Calculated properties

Crystal & Symmetry & Case & Method & Remark & Defect formation enthalpy ΔHf [eV] \\
\hline
intermetallic Pd12AuIn3 & P4/mmm & neutral point defect V_In (site 1 of 2), 32-atom cell, μi = μi(pure element) & r2SCAN & - & 3.4 \\
In4P2AsSb & Cm & neutral Cu interstitial, 32-atom cell, from the pure elements & r2SCAN & doubtful & 1.6 \\
intermetallic Mg3Hf3Zr & P63/m & neutral point defect V_Hf, 28-atom cell, μi = μi(pure element) & MS2 & doubtful: it includes the strain energy of another functional's geometry & 1.9 \\
intermetallic Mg9InSn2 & P4/mmm & neutral point defect In_Sn, 24-atom cell, μi = μi(pure element) & HSE06 & doubtful: it includes the strain energy of another functional's geometry & 0.2 \\
intermetallic BaAg12 & C2/m & neutral point defect Ag_i, in the barium-rich limit, using a cell of 26 atoms & HSE06 & doubtful: it includes the strain energy of another functional's geometry & 1.4 \\
KH2CoPO5 & Pmn21 & neutral H vacancy, 40-atom cell, from the pure elements & r2SCAN & doubtful & 1.6 \\
ordered Sn0.5Ge0.0625Si0.4375 & P-4 & neutral point defect V_Sn (site 4 of 4), 32-atom cell, μi = μi(pure element) & HSE06 & doubtful: it includes the strain energy of another functional's geometry & 2.4 \\
intermetallic V12AuGa3 & Pmmm & neutral point defect Vac_V (site 3 of 5), 32-atom cell, μi = μi(pure element) & PET-OMat-S (machine-learned potential) & - & 2.0 \\
CuSO4 & - & neutral point defect V_O (2-fold site) in a sheet, 24-atom cell, μi = μi(pure element) & HSE06 & doubtful: it includes the strain energy of another functional's geometry & 2.7 \\
AgCu2I4 (silver copper iodide) & P-42m & neutral point defect V_Cu, 28-atom cell, μi = μi(pure element) & r2SCAN & - & 0.9 \\
ordered SnTe0.25S1.75 & - & neutral point defect V_S (site 3 of 3) in a sheet, 36-atom cell, μi = μi(pure element) & PET-OMAD-S (machine-learned potential) & - & 1.6 \\
intermetallic Rh2Pt & Pnma & neutral point defect V_Rh (site 1 of 2), in the rhodium-rich limit, using a cell of 24 atoms & HSE06 & doubtful: it includes the strain energy of another functional's geometry & 1.4 \\